First-principles data

[r²SCAN] Al located at the Σ5 (001) twist grain boundary of fcc Cu, Cu substitutional site, 1.1 Å off the boundary plane, 1 solute/0.64 nm² (remark: this method missed its lab check): dopant or impurity segregation energy, bulk Cu substitutional site as zero (negative if trapped) = 0.01 eV